Calculated properties

We ran PBEsol on ScCu₂InO₄ (space group P3̄m1, no. 164) and found that its electron effective mass is 0.49 m_0.